Computed values

Task: estimate the HSE06//r2SCAN+rVV10 result for the removal of one surface atom as NH3(g) on GaN(10-10), with one NH2 on each top Ga and one H on each top N, after adsorbing 4.1 HCl per nm² (0.99 nm² cell) (remark: not checked against measurements; an upper bound).
Answer: energy of removal at the most favourable site found, using surface ligands where any are needed 0.75 eV

Q: What does r2SCAN+rVV10 give for the removal of one surface atom as GeCl(g) on Ge(100)-(2×1) slab, one OH plus one H per dimer, every OH on the same row side, after Cl substitution of 1.6 OH per square nanometre (1.28 nm² surface cell) (remark: not checked against measurements; an upper bound)?
A: The energy of removal at the most favourable site found, using surface ligands where any are needed is 4.74 eV.